crystal; space group; case; functional; result
AgAuSb3; C2; -; r2SCAN+rVV10; density of states within about 0.2 eV of the Fermi level 0.406 states/eV per atom
TaW3; P2/m; -; revTPSS; "density of states within about 0.2 eV of the Fermi level 0.345 states/eV per atom; mean Fermi velocity 7.683 10⁵ m/s"
In4N2PSb; Cm; -1% biaxial strain in the (001) plane; BLYP; density of states within about 0.2 eV of the Fermi level 0.169 states/eV per atom
RuTiBa2O6; P4/mmm; on the lattice of Sr2TiRuO6; PBEsol; density of states within about 0.2 eV of the Fermi level 0.368 states/eV per atom